Simulation summary

compound; space group; functional; unit-cell edge length a [Å]; b [Å]; c [Å]; ρ [g cm⁻³]; average nearest-neighbor distance [Å]; smallest first-neighbour distance of aluminum [Å]
Al₄AsGaSb₄; Imm2, no. 44; r2SCAN; 4.305; 21.51; 6.062; 4.376; 2.590; 2.471